Simulation summary

r²SCAN+rVV10+SOC predicts that the (100) surface of Zr2IrPtSi2 (Pmn21) (3.9 Å film) has a surface formation energy of 2.6 J/m2.

PET-MAD-S 1.6 (machine-learned potential) gives the (100) surface plane of LaZnAl (Imm2, no. 44) (slab thickness = 6.9 Å) a surface formation energy of 1.2 J/m2.

GGA-PBEsol gives the (110) surface plane of CsHSe (P2_1/m, no. 11) (slab thickness = 10.8 Å) a surface formation energy of 0.1 J/m2.

PBEsol+U gives the (010) surface plane of nickel metavanadate (Amm2, no. 38) (slab thickness = 8.0 Å) (remark: doubtful: it includes the strain energy of another functional's geometry) a surface formation energy of 0.6 J/m2.